Simulation summary

Compound	System	Theory	Remark	Vertical charge transition level (charge +2 to +1) above the valence-band maximum of 4H-SiC [eV]	Lattice relaxation energy following the vertical +2 → +1 transition [eV]	Configuration-coordinate difference ΔQ between the +2 and +1 charge states [amu^½ Å]
O vacancy near the interface of SiO₂ on the polar faces of 4H-SiC	C-face (000-1) 4H-SiC/a-SiO₂ interface 2, site 2.5 Å into the SiO₂, bonded to 2 Si	HSE06	one site in one model; a metastable level; this method missed its lab check; includes rebonding	3.09	2.15	9.8